| Formula | Symmetry | Method | Result |
|---|---|---|---|
| Rb2Mo(O2)4 | P21/c | DFT (r2SCAN) | minimum O–O interatomic distance 1.46 angstrom; shortest Mo–O distance 1.95 angstrom; shortest Rb–O distance 2.84 angstrom |
| HfTiAs2 | R3m, no. 160 | DFT (r2SCAN) | shortest Ti–As distance 2.56 angstrom; shortest Hf–As distance 2.64 angstrom |